Simulation summary

| crystal | functional | remark | result |
|---|---|---|---|
| amorphous Si70B30 oxynitride with 43% N | r2SCAN with HSE06's shift | a learned potential made the glass | computed E_Tauc 5.12 eV; n (λ = 633 nm) 1.699 |
| a-Al2O3–HfO2 (41.8 mol% Al2O3, 58.2 mol% HfO2) | r2SCAN with HSE06's shift | a learned potential made the glass | computed E_Tauc 5.81 eV; n (λ = 633 nm) 1.876 |
| amorphous Sb27As18Te55 | r2SCAN with HSE06's shift | a learned potential made the glass; this method failed a lab check: Tauc gap, between like materials | computed E_Tauc 0.676 eV |
| a-HfO2–TiO2–ZrO2 (45 mol% HfO2, 39 mol% TiO2, 16 mol% ZrO2) | r2SCAN with HSE06's shift | a learned potential made the glass | computed E_Tauc 4.26 eV; n (λ = 633 nm) 2.203 |
| a-Ge50Sb13Se16S21 (at.%) | r2SCAN with HSE06's shift | a learned potential made the glass; this method failed a lab check: Tauc gap, between like materials | computed E_Tauc 0.481 eV |
| amorphous Ge23As19Se58 | r2SCAN with HSE06's shift | a learned potential made the glass; this method failed a lab check: Tauc gap, between like materials | computed E_Tauc 1.46 eV |
| amorphous Hf64Mg30La6 oxide | r2SCAN with HSE06's shift | a learned potential made the glass | computed E_Tauc 5.64 eV; n (λ = 633 nm) 1.985 |
| a-Si0.38Mg0.31Y0.19Al0.12O1.15N0.25 | r2SCAN with HSE06's shift | a learned potential made the glass | computed E_Tauc 4.83 eV; n (λ = 633 nm) 1.763 |
| a-Al2O3–La2O3–MgO–TiO2 (46 mol% Al2O3, 12.7 mol% La2O3, 22.2 mol% MgO, 19 mol% TiO2) | r2SCAN with HSE06's shift | a learned potential made the glass | computed E_Tauc 4.75 eV; n (λ = 633 nm) 1.821 |
| amorphous Sb47Si11Ge6Te36 | r2SCAN with HSE06's shift | a learned potential made the glass; this method failed a lab check: Tauc gap, between like materials | computed E_Tauc 0.503 eV |
| a-HfO2–La2O3–SiO2 (87.7 mol% HfO2, 7 mol% La2O3, 5.3 mol% SiO2) | r2SCAN with HSE06's shift | a learned potential made the glass | computed E_Tauc 5.53 eV; n (λ = 633 nm) 2.046 |
| amorphous B54Al46 oxide | r2SCAN with HSE06's shift | a learned potential made the glass | computed E_Tauc 6.60 eV; n (λ = 633 nm) 1.569 |
| a-Si49S51 (at.%) | r2SCAN with HSE06's shift | a learned potential made the glass; this method failed a lab check: Tauc gap, between like materials | computed E_Tauc 2.37 eV |
| a-SiO2–Na2O–B2O3 (66.7 mol% SiO2, 19.3 mol% Na2O, 14 mol% B2O3) | r2SCAN with HSE06's shift | a learned potential made the glass | computed E_Tauc 6.21 eV; n (λ = 633 nm) 1.471 |
| a-Nb2O5–TeO2 (9.3 mol% Nb2O5, 90.7 mol% TeO2) | r2SCAN with HSE06's shift | a learned potential made the glass | computed E_Tauc 3.48 eV; n (λ = 633 nm) 2.205 |
| a-Si0.7B0.16Mg0.14O1.25N0.35 | r2SCAN with HSE06's shift | a learned potential made the glass | computed E_Tauc 5.84 eV; n (λ = 633 nm) 1.612 |
| a-HfO2–TiO2–La2O3 (70.7 mol% HfO2, 20.7 mol% TiO2, 8.7 mol% La2O3) | r2SCAN with HSE06's shift | a learned potential made the glass | computed E_Tauc 4.40 eV; n (λ = 633 nm) 2.114 |
| a-ZrO2–TiO2–Al2O3–HfO2 (35.6 mol% ZrO2, 32.2 mol% TiO2, 14.9 mol% Al2O3, 17.2 mol% HfO2) | r2SCAN with HSE06's shift | a learned potential made the glass | computed E_Tauc 4.34 eV; n (λ = 633 nm) 2.119 |
| a-HfO2–ZrO2–Bi2O3 (57.1 mol% HfO2, 37 mol% ZrO2, 5.8 mol% Bi2O3) | r2SCAN with HSE06's shift | a learned potential made the glass | computed E_Tauc 4.56 eV; n (λ = 633 nm) 2.191 |
| amorphous Hf80Y12Sr8 oxynitride with 6% N | r2SCAN with HSE06's shift | a learned potential made the glass | computed E_Tauc 4.61 eV; n (λ = 633 nm) 2.065 |
| a-Al2O3–B2O3 (74 mol% Al2O3, 26 mol% B2O3) | r2SCAN with HSE06's shift | a learned potential made the glass | computed E_Tauc 6.00 eV; n (λ = 633 nm) 1.641 |
| amorphous Al56Sc28Hf16 oxide | r2SCAN with HSE06's shift | a learned potential made the glass | computed E_Tauc 5.79 eV; n (λ = 633 nm) 1.872 |
| a-HfO2–TiO2 (57 mol% HfO2, 43 mol% TiO2) | r2SCAN with HSE06's shift | a learned potential made the glass | computed E_Tauc 4.13 eV; n (λ = 633 nm) 2.223 |
| amorphous Hf65Al35 oxynitride with 40% N | r2SCAN with HSE06's shift | a learned potential made the glass | computed E_Tauc 3.67 eV; n (λ = 633 nm) 2.243 |
| amorphous Hf55Zr45 oxynitride with 15% N | r2SCAN with HSE06's shift | a learned potential made the glass | computed E_Tauc 3.89 eV; n (λ = 633 nm) 2.270 |
| amorphous Al92Y8 oxide | r2SCAN with HSE06's shift | a learned potential made the glass | computed E_Tauc 5.78 eV; n (λ = 633 nm) 1.695 |
| a-Hf0.64Si0.27Zr0.09O1.83N0.12 | r2SCAN with HSE06's shift | a learned potential made the glass | computed E_Tauc 5.09 eV; n (λ = 633 nm) 1.970 |
| amorphous In43Sn38Si19 oxide | r2SCAN with HSE06's shift | a learned potential made the glass | computed E_Tauc 2.63 eV; n (λ = 633 nm) 1.973 |
| a-SnO2–Ga2O3–WO3 (72.8 mol% SnO2, 15.6 mol% Ga2O3, 11.6 mol% WO3) | r2SCAN with HSE06's shift | a learned potential made the glass | computed E_Tauc 3.00 eV; n (λ = 633 nm) 2.026 |
| amorphous Ga30Ge28Se42 | r2SCAN with HSE06's shift | a learned potential made the glass; this method failed a lab check: Tauc gap, between like materials | computed E_Tauc 1.05 eV |
| a-SiO2–BaO (77 mol% SiO2, 23 mol% BaO) | r2SCAN with HSE06's shift | a learned potential made the glass | computed E_Tauc 6.45 eV; n (λ = 633 nm) 1.565 |
| a-In15Ge21Te64 (at.%) | r2SCAN with HSE06's shift | a learned potential made the glass; this method failed a lab check: Tauc gap, between like materials | computed E_Tauc 0.562 eV |